an O-O dimer formed by self-trapped holes (peroxide, defect charge +2) in a-Ga2O3 (on atoms within a few Å of an O site at the top of the valence band, originally bonded to Ga at 1.76 Å, Ga at 1.83 Å) was studied in DFT-r2SCAN (remark: a learned potential made the glass; not checked against measurements, and a related check on crystals missed; one site in one model), where its E_CBM - E(2+/0) equals 1.99 eV and its E(2+/0) - E_VBM equals 0.29 eV.
The Ni–vacancy complex (Ni_Mg–V_Mg) in rock-salt MgO (in the lowest form on its migration path) was studied in DFT-HSE06 (remark: a rival form or path lies close; the supercell may bias an open shell's anisotropy; not checked against measurements), where its min eig(Pij), elastic dipole tensor, q = -2, EF − E_VBM = 0 (positive for expansion) equals 3.9 eV, its median eigenvalue of Pij for q = -2 and EF = Ev (positive = lattice expansion) equals 4.5 eV and its P_max(q = -2, EF = E_VBM), largest eigenvalue of the elastic dipole tensor (positive = expansion) equals 4.5 eV.
Within HISS, substitutional aluminum (Al_Ga) with additional fluorine near the a-Al2O3/a-InGaZnO4 heterointerface (6.3 Å into the amorphous InGaZnO4 from interface 1) (remark: one site in one model; the same calculation in HSE06 missed its lab check) is found to have a thermodynamic transition level ε(0/-1) relative to the valence band maximum of amorphous InGaZnO4 of 1.12 eV.
Zn-V co-doped h-BN-like AlN (25% Zn, 12.5% V of cation sites), constrained to be planar (stress-free, one quasi-random Al30Zn12V6N48 cell) was studied in HSE06 on r²SCAN+rVV10 geometries (remark: not checked against measurements), where its highest occupied level relative to that of the wurtzite phase, aligned at the anions equals -0.13 eV and its CBM relative to wurtzite CBM (aligned at the anions) equals -0.04 eV.
The reaction O-H* + Hf(OtBu)4 → O-Hf(OtBu)3* + tBuOH (Hf(OtBu)4 = tetrakis(tert-butoxo)hafnium) at a full inhibitor layer of (dimethylamino)trimethylsilane (bound by SiMe3(NMe2) + H* → SiC3H9* + C2H7N; 2.5 per nm²) on amorphous HfO2 with 6.7 OH/nm² (1.19 nm² cell, gas at 10 Pa) was studied in transition-state theory on rev-vdW-DF2//r²SCAN+rVV10 (remark: not checked against measurements; a surface atom is drawn up, over an unknown barrier; from a constrained structure, not a true saddle; one patch of a glass that a learned potential made; the top may be a constrained point on the way into the layer; with estimated vibrations), where its log10(k_rev/s⁻¹) at 250 °C equals 10.5 and its log10 of the reactive uptake coefficient at 250 °C equals -18.6.
wurtzite GaN with In on 33.3% of the cation sites (stress-free, one quasi-random Ga32In16N48 cell) was studied in DFT-HSE06 (remark: not checked against measurements), where its longitudinal sound velocity v33^D equals 7.23 km s⁻¹.
In-substituted wurtzite Ga0.75Sc0.25N (12.5% cation-site substitution) (stress-free, one quasi-random Ga30Sc12In6N48 cell) was studied in r²SCAN+rVV10, where its average Bader charge of Ga equals 1.64 e, its average Bader charge of In equals 1.55 e, its average Bader charge of Sc equals 1.90 e and its average Bader charge of N equals -1.70 e.
atomic Ru adsorbed on the Al/Ru-terminated (110) facet of Ru2Al3 (structure type Os2Al3) (ideal cut) was studied in PBEsol + transition-state theory with r²SCAN vibrations (remark: the same calculation in r2SCAN missed its lab check on pure metals' adatoms; its lowest form is Ru on Al's site plus Al adatom; this ideal face wouldn't be stable in equilibrium; uses lower magnetic states in which it wasn't relaxed), where its log10 of the defect diffusion coefficient along [-110] in cm²/s at 300 °C equals -15.2, its common logarithm of the surface mass-transport product δD (cm³/s) for diffusion along [-110] in stoichiometric material at 100 °C equals -48.3, its common logarithm of the surface mass-transport product δD (cm³/s) for diffusion along [-110] in stoichiometric material at 300 °C equals -35.1 and its common logarithm of the surface mass-transport product δD (cm³/s) for diffusion along [-110] in stoichiometric material at 400 °C equals -31.4.
Within r²SCAN+rVV10//rev-vdW-DF2, the C–H activation step C5H6(a) → C5H5(a) + H(a) on ruthenium (10-11) (remark: not checked against measurements) is found to have a reaction energy with each species adsorbed separately of -0.70 eV.
Within HSE06-D3(BJ)//r²SCAN+rVV10, the reaction AlBr* + 2 F* → Al vacancy + AlF2Br(g) at a top Al atom (originally bonded to 5 F) on glassy AlF3 (1.39 nm² cell) (remark: not checked against measurements; one site of one small amorphous model) is found to have an E_des(etch product) of 3.83 eV.
Within r²SCAN+rVV10//rev-vdW-DF2, the reaction Al(acac)I2* → AlI2* + acac* on Al/Co-terminated CoAl(110) (acac: acetylacetonate) (remark: the same calculation in rev-vdW-DF2 missed its lab check; the program warned about an electronic state; the barrier may be far too high, as the path may not begin at the reactant's lowest pose; the slab's lower magnetic state isn't used) is found to have a transition-state level on the energy profile, with the gas-phase reactant as zero of -2.12 eV.
Within HSE06 on r²SCAN geometries, Ga on Al's site at the prismatic stacking fault on (11-20) in AlN (P63mc) (with a shift of 1/2[1-101], charge 0) (remark: not checked against measurements) is found to have a segregation energy at the site closest to the fault plane (negative = bound) of -0.045 eV.
Within rev-vdW-DF2, the reaction MoBr4* + SiI3* → MoBr3* + SiBrI3* on the Si-terminated Mo3Si(110) surface (remark: this method missed its lab check) is found to have an activation energy relative to the separately adsorbed reactants of 1.05 eV.
Within B2GP-PLYP-D3(BJ)//ωB97X-D3(BJ), W(CO)4⁻ formation from gaseous W(CO)4(N2) by electron-induced dipolar dissociation with loss of N2⁺ (remark: not checked against measurements) is found to have a 0 K thermochemical threshold energy of 14.69 eV.
Within transition-state theory on rev-vdW-DF2//r²SCAN+rVV10, the reaction Mo(PhEt)2 → Mo(PhEt)* + PhEt* (Mo(PhEt)2 = bis(ethylbenzene)molybdenum) at a full inhibitor layer of acetylacetone (enol) (bound by Hacac → C5H7O2* + ½ H2; 3.3 per nm²) on bare Mo(110) (1.54 nm² cell, gas at 10 Pa) (remark: not checked against measurements; a structure isn't fully relaxed; from a constrained structure, not a true saddle; its electronic state is in doubt; the final products' energy is unknown; the inhibitors move aside, over an unknown barrier; with estimated vibrations) is found to have a log10(net TOF / s⁻¹) at 150 °C, without competing reactions of -99.4, a log10(net TOF / s⁻¹) at 250 °C, without competing reactions of -80.6 and a log10(net TOF / s⁻¹) at 350 °C, without competing reactions of -67.8.
Within DFT-r2SCAN, an O atom (bonded to 3 In; to 3 In and 1 Ga without the defect; 3.04 Å from the defect) at an O vacancy holding one H (charge -1; as H on metal; the missing O was bonded to 4 In; nearest metals In at 2.1 Å, In at 2.3 Å, In at 2.3 Å, In at 2.6 Å and Ga at 3.1 Å) in amorphous indium gallium oxide with an atomic In:Ga ratio of 1:1 (remark: not checked against measurements; a learned potential made the glass; it may ionize in a larger cell; metals trap two of the electrons, and in HSE06 such forms are almost never as stable as charge +1; without the cell's charged background, about 0.2 eV higher per unit of positive charge; with the core hole its sign may differ) is found to have an initial-state oxygen 1s core-electron binding energy minus its mean value in the film without defects of -0.15 eV and an O 1s BE shift (initial state only, same atom, defective minus pristine) of 0.01 eV.
Within optB86b-vdW on r²SCAN geometries, W impurity in Cu (Fm-3m, cubic) (remark: the same calculation in r2SCAN missed its lab check on differences between solutes) is found to have an activation energy for vacancy-mediated diffusion at equilibrium, referenced to the most stable site of 2.18 eV.
Rh3InPbS2 (R-3m, rhombohedral) (r2SCAN structure) was studied in LAK + Boltzmann transport with a constant mean free path (remark: the same calculation in r2SCAN missed its lab check; a component's sign depends on the scattering that is assumed; so anisotropic that a polycrystal's value can lie far from the mean), where its low-field ordinary Hall constant at 295 K for a field applied along the a direction (positive if hole-like) equals 24.3 ×10⁻¹⁰ m³/C, its initial slope dρ_H/dB of the ordinary Hall resistivity at 295 K for B ∥ c (negative if electron-like) equals -15.1 ×10⁻¹⁰ m³/C and its direction-averaged ordinary low-field Hall coefficient RH at 295 K (negative for electrons) equals 11.2 ×10⁻¹⁰ m³/C.
A Hf atom (in Cl3Hf; bonded to 3 Cl, and to Si of the surface) of the adsorbed product of the step Si-H* + HfCl4 → Si-HfCl3* + HCl on H/Si(110) (1 ML, one H on each top Si) (coverage 0.80 per nm²) was studied in r²SCAN on r²SCAN+rVV10 geometries (remark: the product may have lower forms; less sure, as electrons probably drifted into a level that the hole pulls down), where its Bader charge on core-ionised Hf, counting the hole's positive charge equals 1.85 e and its core-hole-induced increase in the adsorbate's Bader electron count (overestimates CT) equals 0.74.
Within HSE06 on r²SCAN geometries, an O atom (bonded to 1 In and 3 Zn; 3.50 Å from the defect) at interstitial H (charge -1; as a hydroxyl; nearest metals Ga at 2.4 Å, In at 2.7 Å, In at 2.8 Å, Zn at 3.0 Å and In at 3.0 Å) in non-crystalline In–Ga–Zn oxide with [In]:[Ga]:[Zn] = 1:1:2 (remark: such values missed their lab check; a learned potential made the glass; it may ionize in a larger cell; metals trap two of the electrons, and in HSE06 such forms are almost never as stable as charge +1; includes a lasting rearrangement of the glass) is found to have a ¹⁷O quadrupole coupling constant (C_Q) of 1.62 MHz.
Within PBE0-D3(BJ), the gas-phase reaction Se(OiPr)2 + H2O → Se(OH)(OiPr) + iPrOH is found to have a modulus of the imaginary harmonic frequency of the transition structure of 112 cm⁻¹, an interatomic distance between oxygen and hydrogen in the transition state, for the bond that breaks of 1.709 Å, an interatomic distance between selenium and oxygen in the transition state, for the bond that breaks of 2.202 Å, a dTS(O-H), forming bond of 0.985 Å and a dTS(Se-O), forming bond of 1.978 Å.
Within DFT-r2SCAN, ZrO2 (Pca2₁) doped with Ce at 6.25% of the cation sublattice (clamped to the polar phase's (001) plane at -1% biaxial strain, in its own lowest orientation, one quasi-random Zr30Ce2O64 cell) (remark: not checked against measurements) is found to have a shortest edge length of the pseudo-cubic unit cell of 5.047 Å, an intermediate pseudo-cubic cell parameter of 5.158 Å and a longest edge of the pseudocubic cell of 5.252 Å.
Within DFT-HSE06, Ga on Si's site next to a vacancy of Si in zinc-blende SiGe (F-43m) (an ordered alloy, net spin 0 μB at charge +1 and 1 μB at charge 0) (remark: the same atoms are lower as another defect; such values missed their lab check) is found to have an E_rel (q = +1, from the q = 0 geometry) of 0.10 eV, an electron–phonon coupling strength (Huang–Rhys factor) in charge state +1, from the geometry of charge state 0 of 10, an effective phonon energy ħΩ in charge state +1, along the +1/0 configuration coordinate of 10 meV, an E_rel (q = 0, from the q = +1 geometry) of 0.13 eV, an electron–phonon coupling strength (Huang–Rhys factor) in charge state 0, from the geometry of charge state +1 of 11 and an effective phonon energy ħΩ in charge state 0, along the +1/0 configuration coordinate of 12 meV.
Within rev-vdW-DF2, a cyclo[C(CH3)(SiI2)CHCHCHCH] adsorbate on PtSi(011) with Si termination (axes b < a < c) is found to have a shortest Si–Pt bond length between adsorbate and surface of 2.37 Å, a shortest I–Si bond length between adsorbate and surface of 2.99 Å, a shortest C–Si bond length between adsorbate and surface of 1.97 Å, a longest carbon-carbon bond length in the adsorbate of 1.58 Å, a length of the C–Si bond in the adsorbed state of 1.91 Å and a longest Si-I bond length in the adsorbate of 2.59 Å.